First-principles data

Task: estimate the ωB97X-D3(BJ) result for the product complex for the gas-phase ligand-exchange reaction Sn(CH3)2Cl2 + Al(CH3)3 → Sn(CH3)3Cl + Al(CH3)2Cl (singlet).
Answer: d(Al–Cl) for the bond formed by the reaction 2.17 Å and Al–Cl Mayer BO (bond made in the reaction) 0.92